Calculated properties

Q: What does MS0 give for NaCaAs (F-43m)?
A: The calculated E_g (direct) is 2.377 eV.

Task: estimate the r²SCAN result for AlPd₃ (R3̄m, No. 166).
Answer: density of electronic states g(E) within roughly 0.4 eV on either side of the Fermi level 0.708 states/eV per atom and max. Γ phonon freq. (computed cell) 245.7 cm-1